DFT results

hafnium vanadium germanide (HfVGe) [No. 129], (1 0 0) facet, 7.3 Å film
functional: r2SCAN
density of states within about 0.2 eV of the Fermi level: 0.863 states/eV per atom

ThBrCl [P21/m]
functional: HSE06+D3(BJ)
remark: doubtful
density of states within about 0.2 eV of the Fermi level: 0.279 states/eV per atom

OsAl intermetallic [No. 221]
functional: r2SCAN
density of states within about 0.2 eV of the Fermi level: 0.614 states/eV per atom
mean Fermi velocity: 7.304 10⁵ m/s

AgCu7 intermetallic [No. 139]
functional: HSE06
density of states within about 0.2 eV of the Fermi level: 0.235 states/eV per atom

Ag4Cu, (001) film, about 11 Å thick ({103} on the underlying tetragonal axes), with Au for the outermost Ag
functional: BEEF-vdW
density of states within about 0.2 eV of the Fermi level: 0.275 states/eV per atom

Ag2Cu7Al3 intermetallic [No. 44], (0 1 0) facet, 11.1 Å film
functional: r²SCAN+D3(BJ)-ATM
remark: doubtful
density of states within about 0.2 eV of the Fermi level: 0.282 states/eV per atom

CaRhAsF(1 0 0) [No. 129], 10.0 Å film
functional: r²SCAN+D3(BJ)
density of states within about 0.2 eV of the Fermi level: 0.211 states/eV per atom

lanthanum palladium manganese germanide (LaPdMnGe2) [No. 119], (1 0 0) facet, 4.2 Å film
functional: HSE06
density of states within about 0.2 eV of the Fermi level: 0.326 states/eV per atom
spin polarisation near the Fermi level: 56.86 %
largest spin moment on one atom: 4.213 μB

Ta8Ag intermetallic [No. 139], (1 1 0) facet, 13.6 Å film
functional: HSE06
density of states within about 0.2 eV of the Fermi level: 0.831 states/eV per atom

Ta7Ir6 intermetallic [No. 166], (10-11) facet, 8.9 Å film
functional: PBEsol
density of states within about 0.2 eV of the Fermi level: 1.000 states/eV per atom

NbV2Mo intermetallic [No. 123]
functional: MS-B86bl
density of states within about 0.2 eV of the Fermi level: 1.310 states/eV per atom
mean Fermi velocity: 3.950 10⁵ m/s

silver gold telluride (AgAuTe) [No. 12], (0 0 1) facet, 16.7 Å film
functional: r2SCAN
density of states within about 0.2 eV of the Fermi level: 0.132 states/eV per atom

VMo2 intermetallic [No. 139]
functional: LDA
density of states within about 0.2 eV of the Fermi level: 0.517 states/eV per atom
mean Fermi velocity: 6.911 10⁵ m/s

Au6Ag2Zn3 intermetallic [No. 12], (1 0 0) facet, 4.6 Å film
functional: PBEsol
density of states within about 0.2 eV of the Fermi level: 0.267 states/eV per atom

VHf2TaC4 [R-3m]
functional: r2SCAN
density of states within about 0.2 eV of the Fermi level: 0.309 states/eV per atom

SrPd2Si2 [I4/mmm]
functional: BLYP
density of states within about 0.2 eV of the Fermi level: 0.575 states/eV per atom

MoPtPd [Imm2], (110) surface, 11.2 Å film
functional: HISS
density of states within about 0.2 eV of the Fermi level: 0.552 states/eV per atom

TiPtCuAl intermetallic [No. 216], (1 1 0) facet, 10.8 Å film
functional: r²SCAN+SOC
density of states within about 0.2 eV of the Fermi level: 0.473 states/eV per atom

TaNi5 intermetallic [No. 12], (1 0 0) facet, 15.2 Å film
functional: OFR2
density of states within about 0.2 eV of the Fermi level: 0.929 states/eV per atom

Sc2Au4ZnGa intermetallic [No. 166]
functional: HSE06
density of states within about 0.2 eV of the Fermi level: 0.377 states/eV per atom

HfTi6Sn4 intermetallic [No. 166], (10-11) facet, 14.3 Å film
functional: HSE06
density of states within about 0.2 eV of the Fermi level: 0.623 states/eV per atom

BaIn3Bi intermetallic, (100) surface slab, about 7 Å thick, with Pb for the outermost In
functional: HSE06
remark: doubtful
density of states within about 0.2 eV of the Fermi level: 0.433 states/eV per atom

CaMgYZn intermetallic [No. 99], (1 1 0) facet, 5.0 Å film
functional: HSE06
density of states within about 0.2 eV of the Fermi level: 0.457 states/eV per atom

Ti2TaNi [P4/mmm], (110) surface, 4.2 Å film
functional: PBEsol
density of states within about 0.2 eV of the Fermi level: 1.660 states/eV per atom